Simulation summary

initially bare (110)-oriented rutile TiO2 after a surface uptake of 2.6 × 10¹⁴ HF/cm², reaction HF(g) → HF(surface, split or whole), 1.15 nm² cell / RPBE//r2SCAN+rVV10 (remark: not checked against measurements; a rebuilt layer, which a real surface needn't reach; sensitive to the slab's thickness) / mean reaction energy (from zero up to this coverage) -0.95 eV / mean reaction energy (from 1.7 per nm² up to this coverage) -0.88 eV
Ag in Fm-3m, in shear on (001) along [100], other stresses relaxed / r2SCAN meta-GGA / volume change (at 12.2% shear strain) 1.0 % / volume change (at 14% shear strain) 1.2 %
La substituting for Hf in a TiN(001)/monoclinic HfO2(010)/TiN(001) stack carrying 7.5 extra O atoms per nm², 3.0 Å from the electrode's outer plane at interface 1, in the monoclinic HfO2, at a site bonded to 7 O, 9.4×10¹³ per cm² / DFT (PBEsol) (remark: one site in one model; includes another atom's leaving its site; includes a wider rearrangement of the stack; only its sign was checked against measurements) / shift of the electron barrier (positive if the effective work function rises) 0.24 eV
gaseous Fe(PF3)2⁻, quartet, anion of: bis(trifluorophosphine)iron / PBE0-D3(BJ)//ωB97X-D3(BJ) (remark: the doublet is spin-contaminated, so the true gap may differ much) / electronic energy of the doublet relative to the quartet 0.41 eV